r2SCAN run on ZrRuP (Pnma) finished: Zr a-axis RMS displacement at 298 K = 0.060 Å, RMS atomic displacement (Zr, b axis, 298 K) = 0.071 Å, root-mean-square displacement of zirconium along the c axis at 298 K = 0.058 Å, Ru a-axis RMS displacement at 298 K = 0.063 Å, RMS atomic displacement (Ru, b axis, 298 K) = 0.057 Å, root-mean-square displacement of ruthenium along the c axis at 298 K = 0.063 Å
r2SCAN run on Sc2In2N (R-3m) finished: temperature coefficient of resistance (TCR) at 300 K = 0.38 % per K, ρ(77 K) = 3.5 μΩ-cm, 300 K resistivity of a 8 nm line along the most conductive of the three axes = 24 μΩ-cm, current-weighted MFP at 300 K = 6.6 nm, transport relaxation time τtr (Drude model, 300 K) = 8.8 fs, electronic thermal conductivity from the Wiedemann–Franz law at 300 K = 33 W/(m·K)